Calculated properties

wurtzite GaN [#186], V_{Ga}-F_{i} associate, Cs geometry, charge q = -2 by RPBE at r2SCAN's lattice => d(F–N) at the defect 1.470 Å
dried amorphous SiO2, with strained, exposed Si and 1.4 free OH per nm², F atom (in FN; bonded to N; accepting an H bond from O) of reacted NF3 (split into FNO (with O from the slab, with no bond to the surface) and 2 × F (on Si)), coverage 0.69 per nm² by r2SCAN+rVV10 (remark: one small patch, and a learned potential made the glass; the surface is metastable, as it has a lower form; other products may be lower) => r(F-N) 1.64 Å, H-bond distance as acceptor, measured to the H on the donor O 1.86 Å, height z (z = 0 at the top heavy atom of the adsorbate-free surface) -1.0 Å
amorphous Al2O3 with 7.2 F per nm², F atom (in a molecule with no bond to the surface; bonded to N; one of 2 alike) of intact adsorbed NF3, coverage 0.90 per nm² by r2SCAN+rVV10 (remark: one small patch, and a learned potential made the glass; the surface is metastable, as it has a lower form; partly dissociated, with a bond stretched by over 18%; at best metastable, as a reacted form is lower) => r(F-N) 1.32 Å, height z (z = 0 at the top heavy atom of the adsorbate-free surface) 0.8 Å
fully oxygen-covered TiN(111), with the O adatoms extending the N sublattice and a third of them carrying H, F atom (in F2N; bonded to N, and to Ti of the surface) of reacted NF3 (split into F2N (on Ti) and F (on Ti)), adsorption density 1.08 nm⁻² by r2SCAN+rVV10 (remark: an idealized termination; other products may be lower) => r(F-N) 1.49 Å, adsorbate–substrate bond distance d(F–Ti) 2.20 Å, height z (z = 0 at the top heavy atom of the adsorbate-free surface) 2.4 Å
(0001)-oriented β-Si3N4 with surface concentrations of 6.0 × 10¹⁴ NH2/cm² and 6.0 × 10¹⁴ NH/cm², F atom (bonded to N of the surface) of reacted F2 (split into FH2N (with NH2 from the slab, with no bond to the surface) and F (on Si)), adsorption density 0.67 nm⁻² by r2SCAN+rVV10 (remark: other products may be lower) => adsorbate–substrate bond distance d(F–N) 1.45 Å, height z (z = 0 at the top heavy atom of the adsorbate-free surface) 1.7 Å